Task: estimate the r2SCAN+rVV10 result for an inhibitor layer of (3-aminopropyl)triethoxysilane (bound by APTES + OH* → SiC9H22NO3* + H2O) on amorphous Al2O3 film surface with an areal OH density of 7.2/nm² (1.11 nm² of surface per supercell) (remark: this method missed its lab check on layers' densities and losses; another form of the layer is likelier; one patch of a glass that a learned potential made; some protons have moved; the full layer is unfavourable at 200 °C and 100 Pa; the slab has a lower form).
Answer: θ_sat, until sites run out or further molecules gain over 0.8 eV less than the first 2.7 molecules per nm²